Simulation summary

r²SCAN gives Eu2AlVO6 (Fm-3m) a site magnetic moment (max.) of 6.51 μB, a magnetization of 1.51 T, an absolute spin polarisation at the Fermi level of 100 % and an energy of the lowest non-ferromagnetic order relative to the ferromagnetic state of 20 meV per magnetic atom.